DFT results

Compound & Space group & Case & Functional & Remark & Result \\
\hline
Pd12CuIn3 & P4/mmm & Cd substituting for Pd (site 1 of 5), 1 in 24 & vdW-DF3-opt1 & - & electronic density of states near the Fermi level (within about 0.4 eV) 0.734 states/eV per atom \\
Cd4SnS4Se & Cm & neutral Cd vacancy (site 4 of 4), 30-atom cell & PBEsol & - & electronic density of states near the Fermi level (within about 0.4 eV) 0.158 states/eV per atom \\
full-Heusler AlCo$_2$Fe & - & Li$_{Fe}$, 1 of 8 replaced & r²SCAN & - & electronic density of states near the Fermi level (within about 0.4 eV) 0.582 states/eV per atom; electron spin polarization in an energy window around E$_F$ -30.04 %; net spin magnetic moment per cell 34.96 Bohr magnetons; maximum local spin moment 2.939 Bohr magnetons \\
Mo2Ru3Co2 & P3m1 & W substituting for Mo (site 2 of 4), 25% W & r²SCAN & - & electronic density of states near the Fermi level (within about 0.4 eV) 0.943 states/eV per atom; electron spin polarization in an energy window around E$_F$ -21.46 %; net spin magnetic moment per cell 6.811 Bohr magnetons; maximum local spin moment 2.024 Bohr magnetons \\
ClSb$_5$Se$_{19}$Y$_{25}$ & C2 & - & HSE06 & - & electronic density of states near the Fermi level (within about 0.4 eV) 0.429 states/eV per atom \\
hafnium zirconium tantalum nitride Hf$_3$Zr$_2$TaN$_6$ & P3m1 & - & PBEsol & - & electronic density of states near the Fermi level (within about 0.4 eV) 0.278 states/eV per atom \\
Sr-Ca-Ag-Pd compound SrCa$_3$Ag$_3$Pd & Pmm2 & - & PBEsol & - & electronic density of states near the Fermi level (within about 0.4 eV) 0.567 states/eV per atom \\
Ca-Sc-Al-Zn compound Ca$_2$Sc$_2$AlZn$_7$ & P2$_1$ & middle dopant–dopant configuration & r2SCAN+rVV10 & doubtful: the average over energy may be far from the value at the Fermi level itself, and can even change the other way & electronic density of states near the Fermi level (within about 0.4 eV) 0.477 states/eV per atom \\
lanthanum palladium silver phosphide La$_2$Pd$_3$AgP$_4$ & P$\bar{4}$m2 & - & r2SCAN+SOC & - & electronic density of states near the Fermi level (within about 0.4 eV) 0.314 states/eV per atom \\
La2Ir3NiP4 & P-4m2 & - & OFR2 & - & electronic density of states near the Fermi level (within about 0.4 eV) 0.559 states/eV per atom \\
Ti-Ni compound Ti$_3$Ni$_4$ & R$\bar{3}$ & Cr$_{Ti}$, 1 of 12 replaced & r²SCAN & - & electronic density of states near the Fermi level (within about 0.4 eV) 0.759 states/eV per atom; electron spin polarization in an energy window around E$_F$ 0.72 %; net spin magnetic moment per cell 3.216 Bohr magnetons; maximum local spin moment 3.056 Bohr magnetons \\
Ca-Pd-Ga-Sn compound Ca$_2$Pd$_4$Ga$_3$Sn & P$\bar{4}$m2 & Sn$_{Pd}^{0}$ (site 2 of 3), 30 atoms/cell & r2SCAN+SOC & - & electronic density of states near the Fermi level (within about 0.4 eV) 0.425 states/eV per atom \\
Mo-Ir-Pt compound Mo$_2$IrPt$_5$ & Amm2 & - & OFR2 & - & electronic density of states near the Fermi level (within about 0.4 eV) 0.896 states/eV per atom; alloy formation enthalpy from the P63/mmc parent compounds MoIr$_3$ and MoPt$_3$ 32.18 meV/atom \\
Mg-V-Pd compound MgVPd$_{14}$ & P4/mmm & - & r²SCAN & - & electronic density of states near the Fermi level (within about 0.4 eV) 1.124 states/eV per atom; electron spin polarization in an energy window around E$_F$ 20.31 %; maximum local spin moment 1.692 Bohr magnetons \\
Pd-Au-Al compound Pd$_2$AuAl & P4/mmm & Cu$_{Pd}$, 1 of 16 replaced & r2SCAN+SOC & - & electronic density of states near the Fermi level (within about 0.4 eV) 0.312 states/eV per atom \\
hafnium aluminum nitride Hf$_3$AlN & Cmcm & Ca$_{Hf}$ (14-fold site), 5.56% Ca doping & r²SCAN & - & electronic density of states near the Fermi level (within about 0.4 eV) 0.468 states/eV per atom \\
titanium ruthenium aluminum carbide Ti$_6$RuAlC$_4$ & P$\bar{6}$m2 & Si$_{Al}$, 1 of 4 replaced & PBEsol & - & electronic density of states near the Fermi level (within about 0.4 eV) 0.378 states/eV per atom \\
Ta-Ni-Zn compound TaNi$_9$Zn$_2$ & P4/mmm & - & PBEsol & - & electronic density of states near the Fermi level (within about 0.4 eV) 0.976 states/eV per atom; electron spin polarization in an energy window around E$_F$ -27.72 %; maximum local spin moment 0.400 Bohr magnetons \\
Mg-Ti-Co compound Mg$_3$TiCo$_4$ & P4/mmm & - & PBEsol & - & electronic density of states near the Fermi level (within about 0.4 eV) 1.155 states/eV per atom \\
Co-Ag compound CoAg & P$\bar{6}$m2 & Cd$_{Ag}$ (next to 9 Ag and 3 Co), 1 of 27 replaced & SOGGA & - & electronic density of states near the Fermi level (within about 0.4 eV) 0.796 states/eV per atom; electron spin polarization in an energy window around E$_F$ -57.46 %; net spin magnetic moment per cell 46.21 Bohr magnetons; maximum local spin moment 1.761 Bohr magnetons \\
platinum nickel selenide Pt$_3$NiSe$_8$ & R$\bar{3}$m & Au$_{Pt}$, 1 of 12 replaced & rVV10 & - & electronic density of states near the Fermi level (within about 0.4 eV) 0.363 states/eV per atom \\
C$_6$Si$_3$Ta$_2$Ti & P3m1 & Ti$_{Ta}^{0}$ (site 1 of 2), 36 atoms/cell & SG4 & - & electronic density of states near the Fermi level (within about 0.4 eV) 0.306 states/eV per atom \\
monoclinic BaBiO3 & C2/m & Mn substituting for Bi (site 1 of 2), 1 in 6 & HSE06 & - & electronic density of states near the Fermi level (within about 0.4 eV) 0.099 states/eV per atom; electron spin polarization in an energy window around E$_F$ -16.69 %; net spin magnetic moment per cell 3.497 Bohr magnetons; maximum local spin moment 3.040 Bohr magnetons \\
2H-metallic silver & - & Li$_{Ag}$, 1 of 36 replaced & HSE06 & - & electronic density of states near the Fermi level (within about 0.4 eV) 0.239 states/eV per atom \\
Sr-Mg-Cu compound SrMg$_3$Cu & P2$_1$/m & Vac$_{Cu}^{0}$, 60 atoms/cell & HSE06 & - & electronic density of states near the Fermi level (within about 0.4 eV) 0.468 states/eV per atom \\
zirconium molybdenum silicide Zr$_2$MoSi$_6$ & C222 & Mo$_{Si}^{0}$ (next to 1 Mo, 5 Si and 4 Zr), 36 atoms/cell & r2SCAN+SOC & - & electronic density of states near the Fermi level (within about 0.4 eV) 0.338 states/eV per atom \\
Mo-Ru-Ni compound MoRu$_2$Ni$_2$ & Fmm2 & - & PBEsol & - & electronic density of states near the Fermi level (within about 0.4 eV) 1.227 states/eV per atom; Hill-averaged shear modulus G$_H$ 119.4 GPa; aggregate Young's modulus Y (VRH) 313.7 GPa; ν$_H$ 0.313; polycrystalline longitudinal sound velocity 6.331 km/s; transverse elastic wave velocity in the polycrystal 3.300 km/s \\
tantalum disulphide & R$\bar{3}$m & O$_{S}$, 12.5% O doping & optB88-vdW & - & electronic density of states near the Fermi level (within about 0.4 eV) 0.478 states/eV per atom \\
FeCu4S4 & I-42m & - & HSE06 & - & electronic density of states near the Fermi level (within about 0.4 eV) 0.269 states/eV per atom; electron spin polarization in an energy window around E$_F$ 70.91 %; maximum local spin moment 3.578 Bohr magnetons \\
Ag-Zn-Al compound Ag$_9$Zn$_2$Al & P4/mmm & Vac$_{Ag}^{0}$ (site 3 of 4), 24 atoms/cell & HSE06 & - & electronic density of states near the Fermi level (within about 0.4 eV) 0.250 states/eV per atom \\
Ru6TaMo5Ni4 & Fmm2 & - & HSE06 & - & electronic density of states near the Fermi level (within about 0.4 eV) 0.586 states/eV per atom \\
MnPd6In & P4/mmm & neutral In vacancy, 32-atom cell & HSE06 & - & electronic density of states near the Fermi level (within about 0.4 eV) 0.490 states/eV per atom; electron spin polarization in an energy window around E$_F$ -33.69 %; net spin magnetic moment per cell 22.34 Bohr magnetons; maximum local spin moment 4.455 Bohr magnetons \\